DFT results

Within r²SCAN+rVV10, Sr9In2As6Te3 (C2/m) is found to have a density of 4.76 g/cm³, an energy above competing phases of 40 meV/atom and a cohesive energy of 3.85 eV/atom.
Within r²SCAN+rVV10, LiTlMg2Zn4S8 (P-4) is found to have a density of 3.84 g/cm³, an energy above competing phases of 25 meV/atom and a cohesive energy of 3.51 eV/atom.
Within optB86b-vdW, barium diiodide (P-3m1) is found to have a density of 4.29 g/cm³. Measurements on BaI2 (orthorhombic, Pnma) find a density of 5.15 g/cm³ (298 K).
Within r²SCAN+rVV10, GaHfSe3 (C2/m) is found to have a density of 6.24 g/cm³, an energy above competing phases of 27 meV/atom and a cohesive energy of 4.74 eV/atom.
Within HSEsol, Tl2Mg12Zn12Te13Se13 (R3) is found to have a density of 4.80 g/cm³ and an energy above competing phases of 66 meV/atom.
CsRa3TaO6 (R-3c) was studied in DFT (r2SCAN), where its density equals 8.28 g/cm³, its energy above competing phases equals 33 meV/atom and its cohesive energy equals 5.48 eV/atom.
Within r²SCAN+rVV10, BaIn3AlTe7 (Pc) is found to have a density of 5.37 g/cm³ and a cohesive energy of 3.34 eV/atom.
Within r²SCAN+D4, SbTe5 (C2) is found to have a density of 5.93 g/cm³ and an energy above competing phases of 27 meV/atom.
Within r²SCAN+U, K2LiMgMnO4 (Fddd) is found to have a density of 2.74 g/cm³ and an energy above competing phases of 147 meV/atom.
Within DFT (r2SCAN), GeSiSb2As2 (Pbam) is found to have a density of 4.92 g/cm³, an energy above competing phases of 25 meV/atom and a cohesive energy of 3.27 eV/atom.
Within r²SCAN+rVV10, Cd5Te4Se (I-4) is found to have a density of 5.74 g/cm³, an energy above competing phases of 37 meV/atom and a cohesive energy of 2.44 eV/atom.
La2Ni3PdSb4 (Pccm) was studied in DFT (r2SCAN), where its density equals 8.34 g/cm³, its energy above competing phases equals -1 meV/atom, its cohesive energy equals 4.42 eV/atom and its states at Fermi level equals 0.39 per eV per atom.
Mn3Co4Al (I4/mmm) was studied in DFT (r2SCAN), where its density equals 7.79 g/cm³, its energy above competing phases equals 45 meV/atom, its cohesive energy equals 4.25 eV/atom and its states at Fermi level equals 0.52 per eV per atom.
AuVO4 (P21/m) was studied in r²SCAN+rVV10, where its density equals 6.15 g/cm³, its energy above competing phases equals 88 meV/atom and its cohesive energy equals 4.80 eV/atom.
Within DFT (PBEsol), BaSc7Sb4S4 (Pmmm) is found to have a density of 5.00 g/cm³, an energy above competing phases of 91 meV/atom and a states at Fermi level of 0.37 per eV per atom.
SrPtO3 (Pnma) was studied in r²SCAN+rVV10, where its density equals 8.85 g/cm³, its energy above competing phases equals 60 meV/atom and its cohesive energy equals 5.01 eV/atom.